Q: What does r2SCAN on r2SCAN+rVV10 geometries give for a surface Hf atom (bonded to 6 O, and to O of the adsorbate; 1.1 Å below the adsorbate-free surface's top heavy atom) beside intact adsorbed N2O on bare monoclinic HfO2(001) (coverage 0.95 per nm²) (remark: the surface is metastable, as it has a lower form)?
A: The Bader effective charge of hafnium in the ground state is 2.63 e and the final-state partial charge on Hf from Bader analysis, including the charge of the core hole is 2.77 e.